- gaseous MnCp(C2H4)(CO)2⁺, doublet, cation of: dicarbonyl(cyclopentadienyl)(ethylene)manganese: ωB97M-V//ωB97X-D3(BJ) Eel(sextet) − Eel(doublet) 0.59 eV